Compound	Symmetry	Case	Functional	Mean outward displacement of first-shell atoms from the defect site [Å]	Largest displacement of a host atom [Å]
Al<sub>3</sub>Ge<sub>2</sub>Sc<sub>3</sub>Zn	P31m, trigonal	neutral point defect Vac<sub>Ge</sub>, supercell of 27 atoms	DFT-r2SCAN	-0.033	0.068